DFT results

SiSe2 (I-42d, tetragonal), at the lattice parameters of SiS2 by GW (G₀W₀@HSE06) -> calculated band gap Eg 2.77 eV; vs lab value: unstrained SiSe2 (phase not stated): band gap 2.4 eV
K2PbSTe (P21/m) by r2SCAN -> shortest Pb nearest-neighbour distance 2.564 Å, d_max from Pb to its first coordination shell 2.564 Å